DFT-r2SCAN gives a Zn atom (bonded to 4 O; 3.58 Å from the defect) at interstitial H (charge -1; as a hydroxyl; nearest metals Ga at 2.5 Å, Ga at 2.6 Å, Ga at 2.6 Å, In at 2.7 Å and Ga at 3.4 Å) in amorphous oxide with a metal composition of In:Ga:Zn = 1:2:1 (remark: not checked against measurements; a learned potential made the glass; metals trap two of the electrons, and in HSE06 such forms are almost never as stable as charge +1; includes a lasting rearrangement of the glass; without the cell's charged background, about 0.2 eV higher per unit of positive charge; with the core hole its sign may differ) an initial-state Zn 1s core-level binding energy shift relative to the Zn average in the defect-free film of -0.17 eV and a ΔE_B(Zn 1s, initial state) with respect to the same site in the defect-free cell of 0.13 eV.
ωB97M-V//ωB97X-D3(BJ) gives the gas-phase dissociation SnH2(tBu)⁺ → SnH2 + tBu⁺ (remark: not checked against measurements) a dissociation energy D_0 of 1.11 eV.
PBE0-D3(BJ) predicts that gaseous CoCp(CO)(PF3) has a dipole moment of 2.77 D, an energy of the highest-lying occupied molecular orbital of -6.20 eV, a calculated HOMO–LUMO gap of 5.08 eV, a zero-point correction of 275.6 kJ mol⁻¹, a S⦵(298 K) of 449 J/(mol K) and a strongest infrared absorption peak, harmonic wavenumber of 2107 cm^-1.
rev-vdW-DF2//r2SCAN+rVV10 gives SiCl4 adsorbed on GaN(0001), with H on three in four of the top Ga atoms (coverage 0.95 per nm², reacted: split into SiH2Cl2 (with H2 from the surface, on Ga) and 2 × Cl (on Ga), 2 Si-Cl bonds opened) (remark: not checked against measurements; the slab has an unscreened polarization field; other products may be lower) a reactive adsorption energy relative to the gas-phase molecule (negative = exothermic) of -1.32 eV.
r2SCAN-D4//ωB97X-D3(BJ) gives the gas-phase dissociative ionization e⁻ + tBuBr → tBu + Br⁺ + 2 e⁻ (parent molecule: tert-butyl bromide) a thermochemical reaction threshold ΔE(0 K) of 14.58 eV.
HSE06-D3//r2SCAN+rVV10 predicts that Mo(CO)₆ adsorbate on 4H-SiC(0001) with a complete Si–OH termination layer (molecularly adsorbed at 1.02 per nm²) (remark: not checked against measurements; an idealized termination) has an E_slab+ads − E_slab − E_ads,free of -0.45 eV.
scalar-relativistic r2SCAN gives a free pair of neutral rubidium and palladium atoms (lowest potential curve found, separated-atom asymptote set to zero) (remark: not checked against measurements) an interaction potential at an internuclear distance of 1.3 Å of 47.08 eV, an interaction potential at an internuclear distance of 1.4 Å of 29.57 eV, an interaction potential at an internuclear distance of 1.5 Å of 18.24 eV, an interaction potential at an internuclear distance of 1.6 Å of 10.90 eV, an interaction potential at an internuclear distance of 1.8 Å of 3.185 eV and an interaction potential at an internuclear distance of 2 Å of 0.150 eV.
LAK on r2SCAN geometries gives an H atom (neighbours In at 1.89 Å (which has 5 O), In at 2.04 Å (5 O); nearest O at 2.52 and 2.67 Å) at interstitial H (charge -1; as H on metal; nearest metals In at 1.9 Å, In at 2.0 Å, Ga at 2.8 Å, Ga at 3.2 Å and In at 3.4 Å) in amorphous In-Ga oxide (In:Ga = 3:1) (remark: such values missed their lab check, which had only other elements; a learned potential made the glass; usually not the lowest form at this charge) a nuclear quadrupole coupling constant C_Q of ²H of 0.063 MHz and an EFG tensor asymmetry of 0.07.
DFT-HSE06 predicts that an O vacancy with added H near the interface of amorphous SiO2 on amorphous InGaZnO4 (model 2) (1.7 Å into the amorphous SiO2 from interface 1) (remark: one site in one model; includes a wider rearrangement of the stack; the passivant doesn't stay bonded at the defect; an unsure charge correction; not checked against measurements) has a passivation reaction energy at the midgap Fermi level of amorphous InGaZnO₄, chemical potential set by H₂ molecules (negative if exothermic) of -2.44 eV.
r2SCAN+rVV10//rev-vdW-DF2 predicts that surface-bound CH₃CH₂CH₃ on silicon-terminated NiSi₂(111) (remark: the same calculation in rev-vdW-DF2 missed its lab check) has a chemisorption or physisorption energy (negative if bound) of -0.30 eV and a formation energy ΔE_f with respect to gaseous CH₄ and H₂ of 1.21 eV.
scalar-relativistic ωB97M-V gives a free pair of neutral hydrogen and cobalt atoms (lowest electronic state found, head-on collision, vs. center-of-mass energy) (remark: not checked against measurements) a r_min at 1000 eV of 0.1547 Å and a r_min at 3000 eV of 0.0766 Å.
optB88-vdW//rev-vdW-DF2 gives the reaction Rh(CH2CHCH2)2* → Rh(CH2CHCH2)(CH2CHCH)* + H* on Rh(111) (remark: the same calculation in rev-vdW-DF2 missed its lab check) a forward activation barrier from the adsorbed reactant of 0.45 eV.
transition-state theory on rev-vdW-DF2//r2SCAN+rVV10 predicts that MoCl5 adsorbed on a full inhibitor layer of aniline (bound by aniline + OH* → C6H6N* + H2O; 2.7 per nm²) on OH-terminated amorphous TiO₂ (4.1 OH nm⁻²) (1.46 nm² of surface per supercell) (remark: not checked against measurements; its electronic state is in doubt; one patch of a glass that a learned potential made; with estimated vibrations) has an activation energy of non-dissociative desorption at 400 °C (Arrhenius) of 1.08 eV, a log10 of the molecular desorption rate constant in s⁻¹ at 250 °C of 8.2, a log10 of the molecular desorption rate constant in s⁻¹ at 400 °C of 10.5 and a log10 of the molecular desorption rate constant in s⁻¹ at 550 °C of 12.0.
HSE06 on r2SCAN geometries predicts that an O atom (neighbours Zn at 1.95 Å (which has 3 O), Zn at 1.99 Å (4 O), In at 2.07 Å (4 O); 2.84 Å from the defect) at an O vacancy holding one H (charge +1; as H on metal; the missing O was bonded to 1 In, 1 Ga and 2 Zn; nearest metals Zn at 2.0 Å, Zn at 2.0 Å, Ga at 2.2 Å, In at 2.9 Å and Zn at 3.1 Å) in amorphous oxide with a metal composition of In:Ga:Zn = 2:1:2 (remark: such values missed their lab check; a learned potential made the glass; includes a lasting rearrangement of the glass) has an oxygen-17 quadrupolar coupling C_Q of 2.17 MHz and an EFG tensor asymmetry of 0.75.
PBEsol on rescaled r2SCAN geometries (VASP) gives Si-site Ga at the (111) ESF in cubic Si (No. 227) (charge state 0, carrier included as in heavily doped material, relative to the bulk site) (remark: not checked against measurements) a relative energy of the site with local cubic stacking at a distance of 1.2 Å from the middle of the fault of -0.065 eV and a relative energy of the site with local hexagonal stacking at a distance of 2.0 Å from the middle of the fault of -0.080 eV.
B2GP-PLYP-D3(BJ)//ωB97X-D3(BJ) gives gas-phase negative ion formation via e⁻ + RuH₂(CO)₂ → RuH(CO)₂ + H⁻ (remark: not checked against measurements) a thermochemical reaction threshold ΔE(0 K) of 2.42 eV.
r2SCAN with HSE06 band edges gives Ta on In's site in ZnInGaO4 (R3m) (in the growth that favours it most, with chemical potentials relative to the elements of -3.48 eV for Ta and -0.02 eV for In) (remark: not checked against measurements) a formation energy (charge +2, Fermi level at VBM) of -4.52 eV and a defect formation enthalpy with the Fermi energy at midgap of -1.49 eV.
a collision-limit estimate on ωB97M-V//PBE0-D3(BJ) gives the gas-phase reaction P(SiMe3)Cl2 → PCl2 + SiMe3 (remark: not checked against measurements) a log10 of the upper limit to the high-pressure-limit rate constant (s⁻¹) at 200 °C of -12.8, a log10 of the upper limit to the high-pressure-limit rate constant (s⁻¹) at 300 °C of -7.3 and a log10 of the upper limit to the high-pressure-limit rate constant (s⁻¹) at 400 °C of -3.4.
harmonic transition-state theory on optB88-vdW//rev-vdW-DF2 gives the reaction Mo((CH3)3CN)2(N(CH3)2)2* → Mo(CH3C(CH2)(CH3)N)((CH3)3CN)(N(CH3)2)2* + H* on Mo(110) precovered with 3.4 N(CH3)2 per nm² (slab area 1.75 × 10⁻¹⁴ cm² per cell) (remark: the same calculation in rev-vdW-DF2 missed its lab check on clean surfaces' barriers; the layer rearranges into a higher form than its reference, and a lower one may exist; may be too fast, as any rise to the separated fragments isn't counted) a base-10 logarithm of the forward reaction rate constant in s⁻¹ at 200 °C of -5.7, a base-10 logarithm of the forward reaction rate constant in s⁻¹ at 300 °C of -3.9, a base-10 logarithm of the forward reaction rate constant in s⁻¹ at 400 °C of -2.6 and a log10(reaction probability per collision from the gas) at 300 °C, site blocking by the layer ignored of -15.5.
r2SCAN-D4/SMD//B3LYP-D4 with no outer waters gives the aqueous conversion of [Hf(CH4N2O)(OH)4(H2O)] (octahedral, singlet, ligand bound by 1 carbonyl O) to [Hf(CH4N2O)(OH)4(H2O)2] (pentagonal bipyramidal, singlet, ligand bound by 1 carbonyl O) (balanced by liquid water; ligand, in any protonation state: urea) (remark: not checked against measurements) a Gibbs energy change under standard-state conditions at 25 °C of 33.1 kJ mol⁻¹.
DFT-r2SCAN gives a Mo(110)/monoclinic HfO₂(010)/Mo(110) heterostructure with 5.6 added O atoms per nm² and Al replacing one Hf atom (in monoclinic HfO₂, 5.4 Å from the outermost electrode layer at interface 1, site with 7 O nearest neighbours, areal density 9.4×10¹³ cm⁻²) (remark: one site in one model) a charge state of the defect when the electrode sets the Fermi level of -1 e, a number of electrons donated to the metal gate by the defect, Bader partitioning of -0.36, a Bader partial charge of Al of 2.60 e and a minimum bond length at the Al atom (Al–O bond) of 1.84 Å.
B2GP-PLYP-D3(BJ)//ωB97X-D3(BJ) predicts that O⁻ formation from gas-phase BeO by electron attachment with loss of atomic Be (remark: not checked against measurements) has a thermochemical reaction threshold ΔE(0 K) of 3.18 eV.
rev-vdW-DF2 predicts that dissociation of adsorbed SiCl₃OCH₃ into SiCl₂OCH₃* and Cl* on Si-terminated NbSi₂(10-12) (remark: this method missed its lab check; DFT didn't follow the whole path) has a forward activation barrier from the adsorbed reactant of 0.48 eV and a transition-state energy relative to the gas-phase reactant of -0.03 eV.
DFT-r2SCAN gives a Ga atom (bonded to 4 O at 1.84 to 1.85 Å) in amorphous oxide with a metal composition of In:Ga:Zn = 5:1:3 (defect-free, melt-quenched sample 1) (remark: such values missed their lab check; a learned potential made the glass) a ⁷¹Ga quadrupole coupling constant (C_Q) of 17.6 MHz and an EFG tensor asymmetry of 0.56.
ωB97M-V//ωB97X-D3(BJ) gives formation of the CF₃⁻ fragment ion from gas-phase (CF₃)₂CO⁻ by neutral loss of CF₃CO (parent molecule: hexafluoroacetone) (remark: not checked against measurements) a dissociation energy D_0 of 3.13 eV.
B2GP-PLYP-D3(BJ)//ωB97X-D3(BJ) predicts that the gas-phase dissociation Rh(EtCp)(C2H4) → Rh(EtCp) + C2H4 (remark: not checked against measurements) has a BDE(0 K) of 2.27 eV.
harmonic transition-state theory on RPBE//rev-vdW-DF2 predicts that the reaction HfCp(NH)* → HfCpN* + H* on Hf/N-terminated HfN(100) (remark: the program warned about an electronic state; the barrier may be too low, as DFT didn't follow the whole path) has a base-10 logarithm of the forward reaction rate constant in s⁻¹ at 200 °C of 2.3, a base-10 logarithm of the forward reaction rate constant in s⁻¹ at 300 °C of 4.1, a base-10 logarithm of the forward reaction rate constant in s⁻¹ at 400 °C of 5.3 and a log10 of the reverse reaction rate per site in s⁻¹ at unit coverages and 300 °C of 6.9.
r2SCAN+rVV10 gives the etch reaction 1/2 La2O3(s) + 3 HCl(g) + 2 PMe3(g) → LaCl3(PMe3)2(g) + 1.5 H2O(g) of crystalline La₂O₃ (P-3m1) (remark: the last uptake includes an O atom's return to its site) an overall reaction energy, normalized per atom removed of -1.72 eV.
ωB97M-V//ωB97X-D3(BJ) predicts that the unimolecular decomposition CFClI₂⁻ → I⁻ + CFClI in vacuum (remark: not checked against measurements) has a dissociation energy D_0 of 0.56 eV.
transition-state theory on HSE06-D3(BJ)//r2SCAN+rVV10 gives the reaction [C5H7O2]* + HfCp2Me2 → Me* + [C5H7O2]Hf(C5H5)2Me* (HfCp2Me2 = bis(cyclopentadienyl)dimethylhafnium) at a full inhibitor layer of acetylacetone (enol) (bound by Hacac + OH* → C5H7O2* + H2O; 3.3 per nm²) on OH-terminated amorphous HfO₂ (6.7 OH nm⁻²) (1.19 nm² supercell, gas pressure 10 Pa) (remark: not checked against measurements; a higher saddle may lie on the way; a product has no bond to the surface, and might desorb; an unconfirmed saddle; one patch of a glass that a learned potential made; with estimated vibrations) a base-10 logarithm of the reverse rate coefficient in s⁻¹ at 250 °C of 0.2.
r2SCAN-D4//ωB97X-D3(BJ) predicts that the gas-phase dissociative ionization e⁻ + InMe2(NEt2) → InMe(NEt2) + CH3⁺ + 2 e⁻ (remark: not checked against measurements) has a thermochemical reaction threshold ΔE(0 K) of 12.55 eV.
LC-ωPBE-D3(BJ)/SMD//B3LYP-D4 predicts that In–P bond oxidation in In(OH)₂(H₂O)-PH₂ (InP cluster model) by aqueous Cl₂ (1 M etchant, +3 explicit H2O, multi-step oxidation) (remark: this method missed its lab check; includes the metal's uptake of water; the metal may hold too few waters) has a G(reactant complex) − G(separated reactants) at 25 °C of 6.8 kJ mol⁻¹, a Gibbs energy of the intermediate relative to the separated reactants (with the bond whole and no new group other than water on the metal after the oxidant has split, 25 °C) of -246.7 kJ/mol, a Gibbs energy at 25 °C of the second transition state, where the indium–phosphorus bond breaks, referenced to infinitely separated reactants of -238.6 kJ mol⁻¹ and a ΔG of the product complex vs. separated reactants (25 °C) of -379.8 kJ mol⁻¹.